Simulation summary

transition-state theory on ωB97M-V//r2SCAN+rVV10 run on SiOCH, modeled as methylated amorphous SiO₂ with 2.8 Si-CH₃ and 1.4 OH per nm², reaction O-H* + MoOF4 → O-MoOF3* + HF, 1.45 nm² periodic slab, gas held at 10 Pa (remark: not checked against measurements; one patch of a glass that a learned potential made; the slab may have a lower form) finished: Arrhenius desorption energy E_des of the gaseous product, T = 250 °C = 0.43 eV, log10(k_des/s⁻¹) of the gaseous product at 250 °C = 12.0
PBEsol ΔSCF on r2SCAN+rVV10 geometries run on a-InGaZnO₄ with OH coverage of 6.9 nm⁻², C atom (in C2H5Zn; bonded to 3 H and C) of the adsorbed product of the step O-H* + ZnEt2 → O-ZnEt* + C2H6, adsorbed at an areal density of 0.86/nm² (remark: its lab check passed, but had no case like this; one small patch, and a learned potential made the glass; the surface is metastable, as it has a lower form; the product may have lower forms) finished: C 1s BE (vs. E_vac of the adsorbate-free surface, one-point calibration to experiment) = 289.38 eV
optB88-vdW//rev-vdW-DF2 run on H₂* → 2 H* on F-precovered Mo(110) (10.7 F/nm²), surface cell area 1.12 nm² (remark: the same calculation in rev-vdW-DF2 missed its lab check on clean surfaces' barriers; an adsorbed state may be short-lived; the layer has a lower arrangement that the search missed) finished: Ea from the adsorbed reactant = 0.30 eV
r2SCAN+rVV10 run on amorphous HfO₂ with 6.7×10¹⁴ OH/cm², reaction O-H* + Hf(MeCp)2Me(OMe) → O-Hf(MeCp)2Me* + MeOH (Hf(MeCp)2Me(OMe) = methoxo(methyl)bis(methylcyclopentadienyl)hafnium), 1.19 nm² supercell (remark: one patch of a glass that a learned potential made) finished: length of the new Hf-O bond in the product = 2.02 Å